First-principles data

1. Sc2NbVAl4Sb4 [C222, no. 21]: PBEsol volume 19.0 Å³ per atom
2. NaCuClI [P4/mmm]: PBEsol density of states within about 0.2 eV of the Fermi level 0.123 states/eV per atom
3. HfZr2S6 [Immm, no. 71]: PBEsol energy of formation -1.33 eV per atom
4. Pb2CGe [P3m1, no. 156]: PBEsol density of states within about 0.2 eV of the Fermi level 0.403 states/eV per atom, mean Fermi velocity 4.227 10⁵ m/s, shear modulus (Hill average) 17.84 GPa, Young's modulus (Hill average) 48.38 GPa, elastic constant C11 78.83 GPa, elastic constant C12 41.82 GPa
5. B2NP [R3m, no. 160], -2% (0001) biaxial strain: PET-MAD-S 1.6 (machine-learned potential) (remark: without LO-TO splitting) top optical phonon 1016 cm⁻¹
6. trigonal selenium: PBEsol (remark: doubtful: it relaxed to a cell whose proportions differ from the given one's by over 8%) calculated band gap 0.36 eV [observed: band gap 1.79 eV]
7. KCaSnNbO6 [F-43m, no. 216]: PBEsol (remark: doubtful) hole mass (harmonic mean over directions) 1.325 m_e
8. LuInGa2O6 [R3, no. 146]: r²SCAN (remark: doubtful: it includes the strain energy of another functional's geometry) energy of formation -2.41 eV per atom
9. SnPbSSe, two-dimensional (2D) nanosheet, in-plane εxx = εyy = -0.75%: HSE06@PBE calculated band gap 1.62 eV
10. YPdSb [F-43m, no. 216], cell parameters taken from YNiSb: r²SCAN Poisson's ratio (Hill average) 0.321, longitudinal speed of sound in a polycrystal 5.399 km/s, transverse speed of sound in a polycrystal 2.770 km/s, elastic Debye temperature 334.0 K
11. NbReS4, sheet: PBEsol (remark: doubtful: the k-points may have missed a band edge, or a crossing of bands) mean electron mass 0.81 electron masses
12. Hg4Zn4S3Te5 [P3m1]: PET-MAD-S 1.6+D3(BJ) (machine-learned potential) (remark: without LO-TO splitting) top optical phonon 320 cm⁻¹